| Formula | Space group | Case | Method | Remark | Result | measured |
|---|---|---|---|---|---|---|
| Sr₄PBiO | I4mm | - | HSE | - | lowest optical phonon at the zone centre (negative if imaginary) 57.63 cm⁻¹ | - |
| Hg2GeSiSb4 | I-4 | - | HSE | - | volume 30.8 Å³ per atom | - |
| PtNi₂Pb | I4̄m2 | - | DFT-LDA | - | volume 14.2 Å³ per atom | - |
| SiC | Imm2 | at 4 GPa | r²SCAN | - | longest distance from C to its first shell of neighbours 1.617 Å; change in volume -1.983 % | - |
| Ir₄Sn₇Pb | P4̄3m | - | PET-MAD-S 1.6 (machine-learned potential) | - | bulk modulus 105 GPa | - |
| Mo₃S₄Se₂ | P3m1 | on the lattice of Zr3S4Se2 | PBEsol+SOC | - | magnetic moment 0.24 μB per atom | - |
| ZnPd₂Cu | Fm3̄m | - | HSE03 | - | calculated band gap 0.00 eV | - |
| Sn₃S₂Se₄ | Cm | +1% biaxial strain in the (001) plane | DD-r²SCANH | - | calculated band gap 1.68 eV | - |
| MgHg₂SSe₂ | Immm | on the lattice of MgCd2SSe2 | r²SCAN | - | mean distance to the nearest neighbour 2.711 Å; mean distance from the Hg site to its 6 nearest neighbours 2.801 Å | - |
| rhombohedral NiF3 | R-3c | - | TPSS | - | largest spin moment on one atom 0.848 μB | - |
| AgSbSn₂ | P4/mmm | - | r²SCAN+rVV10+SOC | - | density of states within about 0.2 eV of the Fermi level 0.522 states/eV per atom; mean Fermi velocity 9.207 10⁵ m/s | - |
| Li3UO4 | I4/mmm | - | HSE | - | magnetic moment 0.12 μB per atom | - |
| Mg₂Zn₃S₄Te | R3m | - | r²SCAN+SOC | - | calculated band gap 0.43 eV | - |
| Al₂SiS | I4̄2d | - | r²SCAN | - | hole mass (harmonic mean over directions) 0.597 m_e | - |
| Sn₂GeSi | P4̄m2 | -1.5% biaxial strain in the (001) plane | GFN1-xTB (tight binding) | - | volume 27.6 Å³ per atom | - |
| ZrIrAuIn | F4̄3m | - | HSE | - | formation energy -0.53 eV per atom | - |
| LaAu5 | P6/mmm | - | PET-OMat-S (machine-learned potential) | - | formation energy -0.48 eV per atom | - |
| K4NiP2S8 | P-1 | - | MACE-MPA-0+D3(BJ) (machine-learned potential) | - | formation energy -0.94 eV per atom | - |
| GeS₂ | P4₂/nmc | - | DFT-LDA | - | calculated band gap 0.95 eV | GeS2 (amorphous): optical gap 3.07 eV (298 K, Tauc gap) |
| Bi4SeS3Te2 | Pm | - | OFR2 | - | hole mass (harmonic mean over directions) 0.864 m_e | - |
| Mg2Hg2Se3Te | R3m | -2% biaxial strain in the (11-20) plane | r²SCAN | - | energy relative to the unstrained cell 5.165 meV/atom; mean in-plane stress, positive in tension -1.394 GPa | - |
| BeCd3Te2Se2 | Cmm2 | - | MS2 | doubtful: it includes the strain energy of another functional's geometry | energy of mixing from BeCd3Se4 and BeCd3Te4 in the P-43m structure 16.36 meV/atom | - |
| CsYO₂ | R3̄m | - | PET-MAD-S 1.6 (machine-learned potential) | - | bulk modulus 82 GPa | - |
| HfSiC₂ | Cm | - | AM05 | doubtful: it includes the strain energy of another functional's geometry | formation energy -0.05 eV per atom | - |
| Mg₂SrS₃ | P3̄m1 | - | DFT-LDA | - | static dielectric constant 14.3 | - |
| MnPb2 | I4/mcm | - | DFT-LDA | not the ground state | longitudinal speed of sound in a polycrystal 2.713 km/s; transverse speed of sound in a polycrystal 1.523 km/s; elastic Debye temperature 181.3 K | - |
| LiSrP | P63/mmc | on the lattice of LiSrAs | DD-RSH-CAM | - | onset of strong absorption (10 per μm) 2.874 eV; reflectance at 589 nm 25.84 %; refractive index at 589 nm 3.067; extinction coefficient at 589 nm 0.010; refractive index at 193 nm 1.752; extinction coefficient at 193 nm 1.879 | - |
| AgCuAl₂Te₄ | I4̄ | +1% biaxial strain in the (100) plane | GGA-PBEsol | - | energy relative to the unstrained cell 1.073 meV/atom; mean in-plane stress, positive in tension 0.603 GPa | - |
| CdMnTe2 | Pmm2 | - | TASK | not the ground state | largest spin moment on one atom 4.569 μB | - |
| CoSn₂ | Fm3̄m | +1% biaxial strain in the (001) plane, other dimensions held | MACE-MPA-0 (machine-learned potential) | without LO-TO splitting | highest zone-center phonon 179 cm⁻¹ | - |
| Pd₂B | C2/m | - | revTPSS | - | calculated band gap 0.00 eV | - |
| In₃Ga₂P₃As₂ | Imm2 | +2% biaxial strain in the (001) plane, other dimensions held | GGA-PBEsol | - | energy relative to the unstrained cell 8.621 meV/atom; mean in-plane stress, positive in tension 2.726 GPa | - |